DFT results

Crystal	System	Functional	Remark	Estimated outward kinetic energy E_k retained by the aluminum atom after ejection by a recoil of 25.23 eV [eV]	Estimated outward kinetic energy E_k retained by the aluminum atom after ejection by a recoil of 26.62 eV [eV]
AlN(0001) surface with OH on 75 % of the outermost Al atoms and H₂O on the remaining 25 %	recoil ejection of Al(OH2) from the surface, kick along the outward normal to the group Al(OH2) as a whole, which has 3 Al-N bonds to the surface and whose Al lies 2.36 Å below the highest atom, 1.00 nm² cell at 0 K	r2SCAN molecular dynamics	not checked against measurements	0.53	1.31